| Compound | Space group | System | Theory | Result |
|---|---|---|---|---|
| nickel tin antimonide (Ni14SnSb) | P4/mmm | Mössbauer hyperfine parameters of 121Sb | DFT-r2SCAN | Sb isomer shift δ (vs. InSb) 3.02 mm/s; quadrupole coupling eQV_zz at the Sb site -1.24 mm/s; EFG V_zz (Sb) 2.82 ×10²¹ V/m²; antimony electric field gradient (EFG) asymmetry parameter 0.00 |
| CsLaP4O12 | P21 | - | r2SCAN shifted to the HSE06 gap | lowest photon energy with direct absorption coefficient α_dir ≥ 1 μm⁻¹ 7.18 eV; calculated energy difference ΔE (absorption onset minus band gap) 0.01 eV; lowest photon energy with direct absorption coefficient α_dir ≥ 10 μm⁻¹ 7.69 eV; 589 nm absorption coefficient due to k-conserving transitions 0.00 per μm; theoretical maximum power conversion efficiency of a 0.5 μm thick solar cell from direct absorption 0.0 % |
| potassium thallium chromium bromide (KTl2CrBr6) | R-3 | - | r2SCAN+U+rVV10 | barycentre of the filled part of the Cr 3d band referenced to the valence band edge E_v -2.40 eV; occupation n_4p per Br atom 5.4; barycentre of the filled part of the Br 4p band referenced to the valence band edge E_v -1.75 eV |
| NaTiIO6 | P-31c | - | DFT-r2SCAN | mean atomic volume 12.9 A^3/atom |
| scandium cobalt phosphide (ScCoP) | Pnma | - | DFT-r2SCAN | magnetisation μ_0M 0.25 T; spin polarization at the Fermi level -13 % |
| potassium cerium thulium sulfide (K3Ce2TmS6) | C2/m | - | r2SCAN+rVV10 | m*_DOS (electrons) 2.7 m_0; effective density of states in the conduction band at room temperature 1.1e+20 per cm³; energy offset of the next same-spin conduction band 0.00 eV; m_dh* 19 m_0; N_v at room temperature 2.1e+21 per cm³; energy offset ΔE to the next same-spin valence band 0.00 eV |
| Sc-Rh-Cu-Ga compound Sc4Rh2CuGa | R-3m | - | DFT-r2SCAN | absorption cross section per particle volume (C_abs/V) for a small sphere immersed in water, 400 to 700 nm 20 μm²/μm³; absorption cross section per particle volume (C_abs/V) for a small sphere immersed in water, 700 to 1350 nm 8.7 μm²/μm³ |
| thallium beryllium chloride (Tl3BeCl5) | I4/mcm | - | r2SCAN with spin–orbit coupling | E_g (r2SCAN+SOC) 3.65 eV |
| rubidium thallium cadmium bromide (Rb2TlCd2Br7) | I4/mmm | - | r2SCAN+rVV10 | m*_DOS (electrons) 0.47 m_0; effective density of states in the conduction band at room temperature 8e+18 per cm³; spacing of the two lowest CBs 1.35 eV; hole mass 3.1 m_0; m_dh* 8.6 m_0; N_v at room temperature 6.3e+20 per cm³ |
| BaSrMgTaO6 | F-43m | - | DFT-r2SCAN | G 71.8 GPa; Young's modulus E 182 GPa; lateral contraction ratio ν 0.27; density 6.56 g/cm³; inverse volume compressibility 132 GPa; universal anisotropy index A^U 0.01 |
| thallium actinium oxide (TlAc3O3) | C2/m | - | r2SCAN+rVV10 | EFG V_zz (Tl) -51.3 ×10²¹ V/m²; thallium electric field gradient (EFG) asymmetry parameter 0.36 |
| tantalum tetrachloride | C2/m | - | r2SCAN+rVV10 | electron band mass 2.50 m_0 |
| lead manganese iron fluoride (Pb8MnFe2F24) | P21/c | - | r2SCAN+U | Weiss constant θ -206 K |
| C18H17ClO2S | P-1 | - | DFT-r2SCAN | electronic band gap at the r2SCAN level without SOC 3.36 eV |
| rubidium lithium iron chloride (RbLiFe2Cl8) | C2/m | - | r2SCAN+U+rVV10 | energy offset ΔE to the next same-spin valence band 0.02 eV |
| CdZnTeSe | P3m1 | - | r2SCAN+rVV10 | in-plane (ab) electron effective mass 0.10 m_0; electron effective mass along the c axis 0.13 m_0 |